{"formula": "α-cristobalite SiO2(101) surface with 4.9 single silanol groups/nm²", "case": "reaction O-Hf(OiPr)3* → O-Hf(OH)(OiPr)2* + MeCH=CH2 (alkene elimination; following O-H* + Hf(OiPr)4 → O-Hf(OiPr)3* + iPrOH; the grafted Hf is bonded to one O and one OH of the surface), lateral cell size 1.63 nm²", "xc": "transition-state theory on RPBE//r2SCAN+rVV10", "remark": "not checked against measurements", "lg(k/s⁻¹) for passage through the transition state at 100 °C": -7.3, "lg(k/s⁻¹) for passage through the transition state at 200 °C": -3.1, "lg(k/s⁻¹) for passage through the transition state at 300 °C": -0.3, "lg(k/s⁻¹) for passage through the transition state at 400 °C": 1.6}